Computed values

Within DFT-r2SCAN, vacancy-assisted diffusion of substitutional Cl on O sites in zircon-type hafnium(IV) silicate (path: the lowest for long-range travel, charge +1) (remark: not checked against measurements) is found to have a minimum eigenvalue of ΔPij = Pij(saddle) − ⟨Pij(ground state)⟩, averaged over orientations, P being the elastic dipole tensor (positive for expansion) of -11.0 eV, a second-largest eigenvalue of the migration dipole tensor P_sad − ⟨Pgs⟩, ground state averaged over its orientations, positive sign for dilation of -3.9 eV and a highest principal value of the activation elastic dipole tensor (saddle point minus orientation-averaged ground state, positive for expansion) of 13.9 eV.